Computed values

| Formula | Symmetry | System | Method | Remark | Result |
|---|---|---|---|---|---|
| Hf2Si2O5N2 in non-crystalline form | - | reaction Si-N + NH3 → Si-NH2 + H-N of one molecule with one Si-N bond, at one 1.69 Å bond picked as typical, with the attacked Si bonded to 2 O and 2 N, and the leaving N to 3 Si at angles of 120° and 151° to the bond, before the molecule comes | r2SCAN+rVV10 | a learned potential made the glass | attacked-Si Bader charge 3.16 e; Bader charge on the leaving N atom -2.32 e |
| am-InGaZnO4 | - | Ga atom (bonded to 4 O; 2.69 Å from the defect) at interstitial H (charge -1; as H on metal; nearest metals Ga at 1.8 Å, In at 1.9 Å, Ga at 2.7 Å, Zn at 3.0 Å and In at 3.1 Å) | r2SCAN | such values missed their lab check; a learned potential made the glass; usually not the lowest form at this charge; the sign means little, as η is near 1 | gallium-71 quadrupolar coupling C_Q 19.0 MHz; EFG asymmetry parameter η 0.91 |
| unmodified ZrO2(-111) in the monoclinic phase | - | ordered monolayer of the thiol C6H6S (R-SH → RS* + H*, R = phenyl, H* on a surface anion) | BEEF-vdW on rev-vdW-DF2 geometries | this kind of calculation missed its lab check; at one density or more, protons moved, so the layer isn't quite the equation's product | surface density that minimises the energy per molecule, of the two values 2.25 and 4.51 2.25 molecules/nm² |
| amorphous oxide with a metal composition of In:Ga:Zn = 2:1:1 | - | Zn atom (neighbours O at 1.92, 1.93 and 1.96 Å; H at 1.64 Å; nearest metal Ga at 2.99 Å; 1.64 Å from the defect) at interstitial H (charge -1; as H on metal; nearest metals Zn at 1.6 Å, In at 1.8 Å, In at 3.2 Å, In at 3.4 Å and Ga at 3.5 Å) | HSE06 on r2SCAN geometries | such values missed their lab check; a learned potential made the glass; usually not the lowest form at this charge; includes a lasting rearrangement of the glass | zinc-67 quadrupolar coupling C_Q 11.4 MHz; EFG asymmetry parameter η 0.81 |
| surface step CCHCHCCCHO* + O* → CCHCHCCCO* + OH* on the (211) face of rhodium | - | - | RPBE//rev-vdW-DF2 | not checked against measurements | ΔE of reaction with adsorbates at infinite separation 0.01 eV |
| ZrMoGe | Pnma | r2SCAN structure, axes b < a < c | HSE06 | - | ρλ along the a axis at constant λ 20.3 ×10⁻¹⁶ Ω m²; b-axis ρ₀λ figure of merit in the constant-mean-free-path approximation 35.0 ×10⁻¹⁶ Ω m²; resistivity–mean free path product for transport along c, constant-λ approximation 23.4 ×10⁻¹⁶ Ω m²; resistivity times electron mean free path (same λ for all states, from the directional mean of the conductivity) 24.9 ×10⁻¹⁶ Ω m² |
| wurtzite CoO(0001) with 5.7 bridging OH per nm² (a model of cobalt's native oxide) | - | reaction [C5H7O2]* + HfCl4 → Cl* + [C5H7O2]HfCl3* at a full inhibitor layer of acetylacetone (enol) (bound by Hacac + OH* → C5H7O2* + H2O; 2.8 per nm²), 1.40 nm² cell | optB88-vdW//r2SCAN+rVV10 | not checked against measurements; other bonds change too; this method nearly closes the oxide's gap | ΔE, separated reactants → adsorbed products -2.59 eV |
| amorphous Si3N4 surface with 4.3 NH2 and 4.3 NH groups per nm² | - | N atom (bonded to 3 H, and to Si of the surface; donating an H bond to N) of intact adsorbed NH3, coverage 0.86 per nm² | PBEsol ΔSCF on r2SCAN+rVV10 geometries | not checked against measurements; one small patch, and a learned potential made the glass; the surface is metastable, as it has a lower form | N 1s binding energy shift relative to N bonded to 3 H in gas-phase NH3 -1.00 eV |